DFT results

| crystal | symmetry | functional | remark | energy relative to the P21/c phase [meV per atom] |
|---|---|---|---|---|
| cubic silicon(IV) selenide (SiSe2) | Pa-3 | r2SCAN+rVV10 | doubtful: it includes the strain energy of another functional's geometry | 488.5 |
| WO3 | Pm-3m | AM05 | - | 25.27 |